According to RPBE, Ge diffusion along the coincidence interface of Ru(0001) with Ti-terminated TiN(111) (matched at 16:13 surface cells, rotated by 13.9°, TiN strained by 0.3% and 0.3%) (remark: the same calculation in r2SCAN missed its lab check; an idealized interface) has a relative energy of substitutional Ge, referenced to the most stable Ge state there of 0.00 eV and a relative energy of the substitutional Ge–vacancy pair on Ru sites, referenced to the most stable Ge state there of 1.26 eV.